Relaxed structures from a DFT study of the asymmetric 24.7° tilt grain boundary about [110], (-6 6 5)/(-7 7 1) in fcc Cu

They can include metastable forms and reference structures, such as a clean host or a free molecule. Learned potentials proposed many of the starting structures, and made any amorphous part.

A form of the boundary (Cu362), relaxed in r2SCAN:
362
Lattice="5.0567 0 0.0051 0 25.0293 0.006 2.544 -4.1161 33.2751" pbc="T T T"
Cu 0 12.515 0
Cu 1.265 10.338 0.263
Cu 3.793 10.338 0.263
Cu 2.529 8.154 0.485
Cu 5.057 8.153 0.485
Cu 1.265 5.968 0.701
Cu 3.793 5.968 0.701
Cu 2.529 3.769 0.863
Cu 5.057 3.769 0.863
Cu 1.265 1.563 0.968
Cu 3.794 1.563 0.968
Cu 1.265 22.161 1.141
Cu 3.794 22.161 1.141
Cu 2.529 24.381 1.051
Cu 5.058 24.381 1.051
Cu 2.53 19.958 1.288
Cu 5.058 19.957 1.288
Cu 1.265 17.785 1.508
Cu 3.794 17.785 1.508
Cu 2.529 15.6 1.72
Cu 5.058 15.601 1.72
Cu 1.266 13.408 1.956
Cu 3.794 13.408 1.956
Cu 2.53 11.242 2.25
Cu 5.058 11.242 2.25
Cu 1.266 9.059 2.479
Cu 3.794 9.059 2.479
Cu 2.53 6.871 2.689
Cu 5.059 6.871 2.69
Cu 1.266 4.664 2.868
Cu 3.794 4.664 2.868
Cu 2.53 2.455 2.998
Cu 5.059 2.455 2.998
Cu 1.266 0.267 3.082
Cu 3.794 0.267 3.081
Cu 2.53 23.068 3.131
Cu 5.059 23.069 3.131
Cu 1.266 20.849 3.262
Cu 3.795 20.849 3.262
Cu 2.53 18.697 3.514
Cu 5.059 18.697 3.514
Cu 1.266 16.529 3.703
Cu 3.794 16.529 3.703
Cu 2.531 14.313 3.898
Cu 5.059 14.313 3.898
Cu 1.267 12.16 4.235
Cu 3.795 12.16 4.235
Cu 2.53 9.972 4.472
Cu 5.059 9.972 4.472
Cu 1.267 7.785 4.685
Cu 3.795 7.785 4.685
Cu 2.531 5.578 4.861
Cu 5.059 5.578 4.862
Cu 1.267 3.322 5.011
Cu 3.795 3.322 5.011
Cu 1.266 23.958 5.125
Cu 3.795 23.958 5.125
Cu 2.531 1.14 5.167
Cu 5.06 1.14 5.166
Cu 2.532 21.717 5.2
Cu 5.06 21.717 5.2
Cu 1.267 19.589 5.539
Cu 3.795 19.589 5.539
Cu 2.531 17.473 5.723
Cu 5.059 17.472 5.722
Cu 1.268 15.231 5.809
Cu 3.796 15.231 5.809
Cu 2.532 13.119 6.219
Cu 5.06 13.119 6.219
Cu 1.267 10.905 6.445
Cu 3.796 10.905 6.445
Cu 2.534 8.701 6.699
Cu 5.062 8.701 6.699
Cu 2.532 4.245 6.939
Cu 5.061 4.243 6.94
Cu 1.269 6.55 6.869
Cu 3.798 6.55 6.868
Cu 1.269 22.551 7.103
Cu 3.798 22.551 7.103
Cu 2.531 -0.334 7.2
Cu 5.059 -0.334 7.2
Cu 1.27 1.922 7.283
Cu 3.798 1.922 7.284
Cu 2.533 20.405 7.546
Cu 5.061 20.405 7.546
Cu 2.534 16.109 7.686
Cu 5.062 16.109 7.686
Cu 1.269 18.294 7.96
Cu 3.797 18.294 7.961
Cu 1.27 14.061 8.281
Cu 3.798 14.061 8.281
Cu 2.532 11.922 8.375
Cu 5.061 11.922 8.375
Cu 1.273 9.636 8.644
Cu 3.801 9.636 8.644
Cu 1.269 5.251 8.869
Cu 3.797 5.251 8.868
Cu 2.537 3.179 9.118
Cu 5.066 3.181 9.121
Cu 2.538 7.441 9.121
Cu 5.067 7.44 9.122
Cu 2.536 22.31 9.12
Cu 5.065 22.309 9.12
Cu 2.542 0.712 9.348
Cu 5.071 0.713 9.347
Cu 1.271 16.424 9.679
Cu 3.799 16.424 9.679
Cu 1.273 20.186 9.801
Cu 3.802 20.186 9.801
Cu 2.541 10.789 10.436
Cu 5.07 10.789 10.436
Cu 1.276 -1.151 10.477
Cu 3.805 -1.151 10.477
Cu 2.538 14.398 10.486
Cu 5.066 14.397 10.486
Cu 2.539 18.231 10.831
Cu 5.068 18.231 10.831
Cu 1.278 2.194 10.933
Cu 3.805 2.194 10.933
Cu 1.285 6.03 11.078
Cu 3.814 6.031 11.077
Cu 1.28 8.729 11.06
Cu 3.808 8.729 11.059
Cu 2.544 21.817 11.453
Cu 5.072 21.817 11.453
Cu 1.279 12.548 11.638
Cu 3.807 12.548 11.638
Cu 2.543 0.358 11.971
Cu 5.071 0.358 11.97
Cu 1.282 16.204 12.021
Cu 3.811 16.204 12.021
Cu 2.546 4.003 12.063
Cu 5.075 4.003 12.062
Cu 1.28 19.839 12.351
Cu 3.809 19.839 12.351
Cu 2.548 7.348 12.682
Cu 5.076 7.348 12.682
Cu 2.549 10.597 12.799
Cu 5.077 10.597 12.799
Cu 1.282 -1.591 12.946
Cu 3.81 -1.591 12.946
Cu 2.548 14.262 13.021
Cu 5.076 14.262 13.021
Cu 1.284 2.069 13.365
Cu 3.812 2.069 13.365
Cu 2.548 17.903 13.389
Cu 5.076 17.903 13.389
Cu 1.284 5.442 13.667
Cu 3.813 5.442 13.667
Cu 2.548 21.471 13.906
Cu 5.077 21.471 13.906
Cu 1.285 8.896 14.055
Cu 3.814 8.896 14.056
Cu 1.286 12.36 14.148
Cu 3.815 12.36 14.147
Cu 2.549 0.082 14.41
Cu 5.078 0.082 14.41
Cu 1.287 15.961 14.473
Cu 3.815 15.961 14.473
Cu 2.549 3.625 14.814
Cu 5.078 3.625 14.814
Cu 1.286 19.531 14.879
Cu 3.815 19.531 14.879
Cu 2.551 7.031 15.179
Cu 5.079 7.031 15.179
Cu 1.287 -1.896 15.402
Cu 3.815 -1.896 15.402
Cu 2.551 10.555 15.374
Cu 5.08 10.555 15.374
Cu 2.553 14.062 15.541
Cu 5.081 14.062 15.541
Cu 1.287 1.707 15.877
Cu 3.816 1.707 15.877
Cu 2.553 17.611 15.911
Cu 5.081 17.611 15.911
Cu 1.287 5.202 16.286
Cu 3.816 5.202 16.286
Cu 2.553 21.165 16.386
Cu 5.081 21.165 16.386
Cu 1.289 8.693 16.565
Cu 3.817 8.693 16.565
Cu 1.289 12.228 16.703
Cu 3.818 12.228 16.708
Cu 2.553 -0.244 16.888
Cu 5.082 -0.244 16.887
Cu 3.819 15.719 16.988
Cu 6.347 15.719 16.988
Cu 2.553 3.31 17.362
Cu 5.082 3.31 17.362
Cu 3.819 19.214 17.397
Cu 6.347 19.214 17.397
Cu 2.554 6.859 17.732
Cu 5.082 6.859 17.732
Cu 3.819 -2.212 17.866
Cu 2.555 10.366 17.899
Cu 5.083 10.366 17.899
Cu 6.348 22.817 17.872
Cu 2.555 13.89 18.094
Cu 5.084 13.89 18.094
Cu 3.82 1.39 18.394
Cu 6.348 1.391 18.394
Cu 2.557 17.296 18.459
Cu 5.085 17.296 18.459
Cu 3.82 4.96 18.801
Cu 6.348 4.96 18.801
Cu 2.557 20.839 18.863
Cu 5.085 20.839 18.863
Cu 3.82 8.561 19.126
Cu 6.348 8.561 19.126
Cu 3.821 12.025 19.218
Cu 6.349 12.025 19.218
Cu 2.558 -0.55 19.368
Cu 5.086 -0.55 19.368
Cu 3.822 15.479 19.606
Cu 6.351 15.479 19.606
Cu 2.558 3.018 19.885
Cu 5.087 3.018 19.885
Cu 3.823 18.852 19.909
Cu 6.351 18.852 19.908
Cu 2.558 6.66 20.253
Cu 5.087 6.66 20.253
Cu 3.824 22.512 20.327
Cu 6.353 22.512 20.327
Cu 2.557 10.324 20.475
Cu 5.086 10.324 20.475
Cu 2.558 13.573 20.592
Cu 5.087 13.574 20.592
Cu 3.826 1.082 20.922
Cu 6.354 1.082 20.923
Cu 2.56 16.919 21.211
Cu 5.088 16.919 21.21
Cu 3.824 4.717 21.253
Cu 6.352 4.717 21.253
Cu 2.563 20.563 21.303
Cu 5.091 20.563 21.303
Cu 3.827 8.373 21.635
Cu 6.356 8.373 21.635
Cu 2.563 -0.895 21.82
Cu 5.091 -0.896 21.82
Cu 3.826 12.192 22.214
Cu 6.355 12.192 22.214
Cu 3.821 14.891 22.196
Cu 6.349 14.891 22.196
Cu 3.83 18.728 22.341
Cu 6.357 18.728 22.341
Cu 2.567 2.69 22.442
Cu 5.095 2.69 22.442
Cu 2.568 6.524 22.788
Cu 5.096 6.524 22.788
Cu 2.565 10.132 22.837
Cu 5.093 10.132 22.837
Cu 3.83 22.072 22.797
Cu 6.358 22.072 22.797
Cu 3.833 0.735 23.473
Cu 6.361 0.735 23.473
Cu 3.836 4.497 23.594
Cu 6.364 4.497 23.594
Cu 2.564 20.209 23.926
Cu 5.092 20.209 23.926
Cu 2.57 -1.388 24.153
Cu 5.098 -1.389 24.153
Cu 2.568 13.481 24.152
Cu 5.096 13.481 24.152
Cu 2.569 17.74 24.153
Cu 5.098 17.742 24.156
Cu 3.837 15.67 24.405
Cu 6.365 15.67 24.405
Cu 3.833 11.285 24.63
Cu 6.362 11.285 24.63
Cu 2.574 8.999 24.899
Cu 5.102 8.999 24.899
Cu 3.837 6.86 24.993
Cu 6.365 6.86 24.993
Cu 3.837 2.627 25.313
Cu 6.366 2.627 25.313
Cu 2.572 4.812 25.587
Cu 5.101 4.812 25.587
Cu 2.573 0.516 25.728
Cu 5.101 0.516 25.728
Cu 3.836 18.999 25.99
Cu 6.365 18.999 25.99
Cu 2.575 21.255 26.074
Cu 5.104 21.255 26.073
Cu 3.837 -1.63 26.17
Cu 6.365 -1.63 26.17
Cu 2.574 16.678 26.333
Cu 5.102 16.676 26.335
Cu 3.837 14.371 26.405
Cu 6.365 14.371 26.405
Cu 2.573 12.22 26.574
Cu 5.101 12.22 26.574
Cu 3.839 10.016 26.828
Cu 6.367 10.016 26.828
Cu 2.574 7.802 27.055
Cu 5.103 7.802 27.055
Cu 3.838 5.69 27.465
Cu 6.367 5.69 27.465
Cu 2.576 3.449 27.551
Cu 5.104 3.448 27.551
Cu 3.839 1.332 27.735
Cu 6.367 1.332 27.735
Cu 3.84 -3.037 28.148
Cu 6.368 -3.037 28.148
Cu 2.575 -0.796 28.073
Cu 5.103 -0.796 28.073
Cu 2.575 19.781 28.107
Cu 5.103 19.781 28.107
Cu 3.839 17.599 28.263
Cu 6.368 17.599 28.263
Cu 2.575 15.344 28.411
Cu 5.103 15.343 28.413
Cu 3.839 13.136 28.588
Cu 6.368 13.136 28.588
Cu 2.576 10.949 28.802
Cu 5.104 10.95 28.802
Cu 3.84 8.762 29.038
Cu 6.368 8.762 29.038
Cu 2.576 6.608 29.375
Cu 5.104 6.608 29.375
Cu 3.84 4.392 29.57
Cu 6.369 4.392 29.571
Cu 2.576 2.224 29.76
Cu 5.104 2.224 29.759
Cu 3.84 0.072 30.011
Cu 6.368 0.072 30.011
Cu 2.576 -2.147 30.143
Cu 5.104 -2.147 30.143
Cu 3.84 20.655 30.192
Cu 6.368 20.655 30.192
Cu 2.576 18.466 30.275
Cu 5.104 18.466 30.275
Cu 3.84 16.257 30.405
Cu 6.368 16.257 30.405
Cu 5.104 14.05 30.584
Cu 2.576 14.05 30.583
Cu 3.84 11.862 30.795
Cu 6.369 11.862 30.795
Cu 2.576 9.679 31.024
Cu 5.104 9.679 31.024
Cu 3.841 7.513 31.317
Cu 6.369 7.513 31.317
Cu 2.577 5.32 31.553
Cu 5.105 5.321 31.553
Cu 3.841 3.136 31.766
Cu 6.369 3.136 31.766
Cu 2.577 0.964 31.985
Cu 5.105 0.964 31.985
Cu 3.841 -1.24 32.132
Cu 6.369 -1.24 32.132
Cu 2.577 -3.46 32.222
Cu 5.105 -3.46 32.222
Cu 3.841 19.358 32.305
Cu 6.369 19.358 32.305
Cu 2.577 17.152 32.411
Cu 5.105 17.152 32.411
Cu 3.841 14.953 32.573
Cu 6.37 14.953 32.573
Cu 2.577 12.768 32.788
Cu 5.106 12.767 32.788
Cu 3.842 10.583 33.01
Cu 6.37 10.583 33.01
Cu 5.072 8.399 33.275

A form of the boundary (Cu362), relaxed in r2SCAN:
362
Lattice="5.0567 0 -0.005 0 25.0293 0.003 -2.4445 -4.1127 33.2762" pbc="T T T"
Cu 0 12.515 0
Cu 2.528 12.515 0
Cu 1.264 10.338 0.263
Cu 3.793 10.338 0.263
Cu 0 8.153 0.485
Cu 2.529 8.153 0.485
Cu 1.264 5.968 0.7
Cu 3.793 5.968 0.7
Cu 0.001 3.769 0.862
Cu 2.529 3.769 0.862
Cu 1.266 1.563 0.968
Cu 3.794 1.563 0.968
Cu 1.267 22.161 1.142
Cu 3.795 22.161 1.142
Cu 0.002 24.381 1.051
Cu 2.53 24.381 1.051
Cu 0.003 19.958 1.289
Cu 2.531 19.958 1.289
Cu 1.266 17.786 1.508
Cu 3.795 17.786 1.508
Cu 0.002 15.601 1.72
Cu 2.531 15.601 1.72
Cu 1.267 13.409 1.956
Cu 3.795 13.409 1.956
Cu 0.002 11.242 2.249
Cu 2.531 11.242 2.249
Cu 1.266 9.059 2.478
Cu 3.795 9.059 2.478
Cu 0.002 6.871 2.689
Cu 2.531 6.871 2.689
Cu 1.267 4.664 2.868
Cu 3.795 4.664 2.868
Cu 0.004 2.455 2.998
Cu 2.532 2.456 2.998
Cu 1.268 0.267 3.082
Cu 3.797 0.267 3.082
Cu 0.004 23.069 3.131
Cu 2.533 23.069 3.131
Cu 1.269 20.849 3.263
Cu 3.797 20.849 3.263
Cu 0.004 18.697 3.514
Cu 2.532 18.697 3.514
Cu 1.268 16.529 3.703
Cu 3.796 16.529 3.703
Cu 0.004 14.313 3.898
Cu 2.532 14.313 3.898
Cu 1.268 12.16 4.235
Cu 3.796 12.16 4.235
Cu 0.004 9.972 4.471
Cu 2.532 9.972 4.471
Cu 1.268 7.785 4.685
Cu 3.797 7.785 4.685
Cu 0.003 5.578 4.861
Cu 2.532 5.578 4.861
Cu 1.271 3.322 5.011
Cu 3.799 3.322 5.011
Cu 1.27 23.958 5.125
Cu 3.798 23.958 5.125
Cu 0.007 1.14 5.167
Cu 2.535 1.14 5.166
Cu 0.006 21.718 5.201
Cu 2.534 21.717 5.201
Cu 1.27 19.589 5.539
Cu 3.798 19.589 5.539
Cu 0.005 17.472 5.723
Cu 2.533 17.472 5.723
Cu 1.27 15.231 5.809
Cu 3.799 15.231 5.809
Cu 0.006 13.119 6.219
Cu 2.534 13.119 6.219
Cu 1.269 10.905 6.445
Cu 3.798 10.905 6.445
Cu 0.007 8.701 6.699
Cu 2.535 8.701 6.699
Cu 0.009 4.244 6.939
Cu 2.537 4.244 6.939
Cu 1.269 6.55 6.867
Cu 3.798 6.55 6.867
Cu 1.273 22.551 7.104
Cu 3.801 22.551 7.104
Cu 0.006 -0.334 7.2
Cu 2.534 -0.334 7.2
Cu 1.275 1.922 7.283
Cu 3.804 1.922 7.284
Cu 0.008 20.405 7.546
Cu 2.536 20.405 7.546
Cu 0.008 16.108 7.687
Cu 2.537 16.108 7.687
Cu 1.271 18.293 7.959
Cu 3.8 18.293 7.959
Cu 1.272 14.06 8.281
Cu 3.801 14.06 8.281
Cu 0.007 11.921 8.375
Cu 2.535 11.921 8.375
Cu 1.275 9.635 8.643
Cu 3.804 9.635 8.643
Cu 1.278 5.251 8.868
Cu 3.806 5.251 8.868
Cu 0.016 3.18 9.119
Cu 2.544 3.18 9.119
Cu 0.013 7.44 9.12
Cu 2.542 7.44 9.12
Cu 0.012 22.308 9.121
Cu 2.54 22.308 9.121
Cu 0.02 0.712 9.348
Cu 2.548 0.712 9.348
Cu 1.274 16.424 9.68
Cu 3.802 16.424 9.68
Cu 1.277 20.184 9.801
Cu 3.805 20.184 9.801
Cu 0.014 10.788 10.436
Cu 2.542 10.788 10.436
Cu 1.281 -1.152 10.476
Cu 3.809 -1.152 10.476
Cu 0.012 14.398 10.486
Cu 2.54 14.397 10.486
Cu 0.014 18.231 10.833
Cu 2.542 18.231 10.833
Cu 1.283 2.193 10.933
Cu 3.811 2.193 10.933
Cu 1.286 6.031 11.077
Cu 3.814 6.031 11.077
Cu 1.281 8.727 11.057
Cu 3.809 8.727 11.058
Cu 0.018 21.816 11.454
Cu 2.546 21.816 11.454
Cu 1.28 12.547 11.638
Cu 3.808 12.547 11.638
Cu 0.019 0.357 11.97
Cu 2.547 0.357 11.97
Cu 1.284 16.204 12.021
Cu 3.812 16.204 12.022
Cu 0.021 4.002 12.062
Cu 2.549 4.003 12.063
Cu 1.283 19.839 12.352
Cu 3.811 19.839 12.352
Cu 0.02 7.348 12.682
Cu 2.548 7.348 12.682
Cu 0.021 10.596 12.799
Cu 2.549 10.596 12.799
Cu 1.284 -1.591 12.946
Cu 3.812 -1.591 12.946
Cu 0.02 14.261 13.021
Cu 2.548 14.261 13.021
Cu 1.285 2.069 13.365
Cu 3.814 2.069 13.365
Cu 0.021 17.903 13.39
Cu 2.549 17.902 13.39
Cu 1.286 5.442 13.667
Cu 3.814 5.442 13.667
Cu 0.021 21.471 13.907
Cu 2.55 21.471 13.906
Cu 1.286 8.896 14.056
Cu 3.814 8.896 14.056
Cu 1.286 12.36 14.148
Cu 3.815 12.36 14.148
Cu 0.022 0.082 14.41
Cu 2.55 0.082 14.41
Cu 1.287 15.961 14.474
Cu 3.816 15.961 14.474
Cu 0.023 3.625 14.814
Cu 2.551 3.625 14.814
Cu 1.287 19.53 14.88
Cu 3.816 19.53 14.88
Cu 0.024 7.031 15.179
Cu 2.552 7.031 15.179
Cu 1.288 -1.896 15.402
Cu 3.816 -1.897 15.402
Cu 0.023 10.555 15.374
Cu 2.552 10.555 15.374
Cu 0.025 14.061 15.542
Cu 2.553 14.061 15.541
Cu 1.288 1.707 15.876
Cu 3.817 1.707 15.876
Cu 0.025 17.61 15.912
Cu 2.553 17.61 15.912
Cu 1.289 5.202 16.286
Cu 3.817 5.202 16.286
Cu 0.025 21.165 16.387
Cu 2.553 21.165 16.387
Cu 1.29 8.693 16.565
Cu 3.818 8.693 16.565
Cu 1.29 12.227 16.709
Cu 3.818 12.227 16.704
Cu 0.026 -0.244 16.887
Cu 2.554 -0.244 16.887
Cu -1.238 15.719 16.988
Cu 1.291 15.719 16.988
Cu 0.026 3.31 17.362
Cu 2.554 3.31 17.362
Cu -1.237 19.214 17.398
Cu 1.291 19.214 17.398
Cu 0.026 6.86 17.733
Cu 2.555 6.86 17.733
Cu 0.028 10.366 17.9
Cu 2.556 10.366 17.9
Cu -1.237 22.817 17.872
Cu 1.292 22.817 17.872
Cu 0.027 13.889 18.095
Cu 2.556 13.889 18.095
Cu -1.236 1.39 18.394
Cu 1.292 1.39 18.394
Cu 0.028 17.296 18.46
Cu 2.557 17.296 18.46
Cu -1.236 4.96 18.801
Cu 1.292 4.96 18.801
Cu 0.029 20.839 18.864
Cu 2.557 20.839 18.864
Cu -1.235 8.561 19.127
Cu 1.293 8.561 19.126
Cu -1.235 12.025 19.219
Cu 1.294 12.025 19.219
Cu 0.029 -0.55 19.368
Cu 2.558 -0.55 19.368
Cu -1.235 15.478 19.607
Cu 1.294 15.478 19.607
Cu 0.03 3.018 19.884
Cu 2.558 3.018 19.884
Cu -1.234 18.852 19.909
Cu 1.294 18.852 19.909
Cu 0.031 6.66 20.254
Cu 2.559 6.66 20.253
Cu -1.233 22.512 20.328
Cu 1.295 22.512 20.328
Cu 0.03 10.325 20.476
Cu 2.559 10.324 20.476
Cu 0.031 13.573 20.593
Cu 2.559 13.573 20.592
Cu -1.232 1.082 20.922
Cu 1.296 1.082 20.922
Cu 0.03 16.918 21.212
Cu 2.558 16.918 21.212
Cu -1.233 4.717 21.253
Cu 1.296 4.717 21.253
Cu 0.032 20.563 21.304
Cu 2.56 20.563 21.304
Cu -1.229 8.374 21.637
Cu 1.299 8.374 21.636
Cu 0.033 -0.895 21.82
Cu 2.561 -0.895 21.82
Cu -1.23 12.194 22.217
Cu 1.299 12.194 22.217
Cu -1.235 14.89 22.197
Cu 1.294 14.89 22.197
Cu -1.232 18.727 22.342
Cu 1.296 18.727 22.342
Cu 0.037 2.69 22.441
Cu 2.565 2.69 22.441
Cu 0.039 6.523 22.789
Cu 2.567 6.523 22.788
Cu 0.037 10.133 22.838
Cu 2.565 10.133 22.838
Cu -1.23 22.072 22.798
Cu 1.298 22.072 22.798
Cu -1.226 0.737 23.473
Cu 1.302 0.737 23.473
Cu -1.223 4.496 23.595
Cu 1.305 4.496 23.595
Cu 0.031 20.209 23.927
Cu 2.559 20.209 23.927
Cu 0.039 -1.387 24.153
Cu 2.567 -1.387 24.153
Cu 0.038 13.481 24.155
Cu 2.566 13.481 24.155
Cu 0.035 17.74 24.155
Cu 2.564 17.741 24.155
Cu -1.227 15.67 24.406
Cu 1.301 15.67 24.406
Cu -1.224 11.285 24.631
Cu 1.304 11.285 24.632
Cu 0.044 9 24.899
Cu 2.573 9 24.899
Cu -1.221 6.861 24.993
Cu 1.307 6.86 24.993
Cu -1.221 2.627 25.315
Cu 1.308 2.627 25.315
Cu 0.042 4.813 25.587
Cu 2.571 4.813 25.587
Cu 0.043 0.516 25.728
Cu 2.571 0.516 25.728
Cu -1.224 18.999 25.991
Cu 1.304 18.999 25.991
Cu 0.045 21.254 26.074
Cu 2.574 21.254 26.074
Cu -1.222 -1.631 26.17
Cu 1.307 -1.631 26.17
Cu 0.042 16.677 26.335
Cu 2.57 16.677 26.335
Cu -1.219 14.371 26.407
Cu 1.31 14.371 26.407
Cu 0.044 12.22 26.576
Cu 2.572 12.22 26.576
Cu -1.218 10.016 26.829
Cu 1.31 10.015 26.829
Cu 0.045 7.802 27.055
Cu 2.574 7.802 27.055
Cu -1.219 5.69 27.465
Cu 1.309 5.689 27.465
Cu 0.046 3.449 27.552
Cu 2.574 3.449 27.552
Cu -1.219 1.332 27.735
Cu 1.31 1.332 27.735
Cu -1.219 -3.038 28.149
Cu 1.31 -3.038 28.149
Cu 0.045 -0.797 28.073
Cu 2.573 -0.797 28.073
Cu 0.044 19.781 28.108
Cu 2.573 19.781 28.108
Cu -1.22 17.599 28.264
Cu 1.309 17.598 28.264
Cu 0.047 15.343 28.413
Cu 2.576 15.343 28.413
Cu -1.217 13.135 28.589
Cu 1.311 13.135 28.59
Cu 0.047 10.949 28.803
Cu 2.576 10.949 28.803
Cu -1.217 8.761 29.039
Cu 1.311 8.761 29.039
Cu 0.047 6.608 29.376
Cu 2.575 6.608 29.376
Cu -1.217 4.392 29.571
Cu 1.311 4.392 29.571
Cu 0.047 2.223 29.76
Cu 2.575 2.223 29.76
Cu -1.218 0.072 30.011
Cu 1.311 0.072 30.011
Cu 0.047 -2.148 30.143
Cu 2.575 -2.148 30.143
Cu -1.217 20.654 30.193
Cu 1.311 20.654 30.193
Cu 0.047 18.465 30.276
Cu 2.575 18.465 30.276
Cu -1.216 16.257 30.406
Cu 1.313 16.257 30.406
Cu 0.049 14.05 30.585
Cu 2.577 14.05 30.585
Cu -1.215 11.861 30.796
Cu 1.313 11.861 30.796
Cu 0.049 9.678 31.025
Cu 2.577 9.678 31.025
Cu -1.216 7.512 31.318
Cu 1.313 7.512 31.318
Cu 0.049 5.32 31.554
Cu 2.577 5.32 31.554
Cu -1.215 3.135 31.766
Cu 1.313 3.135 31.766
Cu 0.048 0.963 31.986
Cu 2.577 0.963 31.985
Cu -1.216 -1.241 32.133
Cu 1.313 -1.241 32.133
Cu 0.049 -3.461 32.223
Cu 2.577 -3.461 32.223
Cu -1.215 19.357 32.306
Cu 1.314 19.357 32.306
Cu 0.05 17.152 32.412
Cu 2.579 17.152 32.412
Cu -1.214 14.953 32.574
Cu 1.315 14.953 32.574
Cu 0.051 12.767 32.789
Cu 2.579 12.767 32.789
Cu -1.213 10.583 33.011
Cu 1.315 10.583 33.011
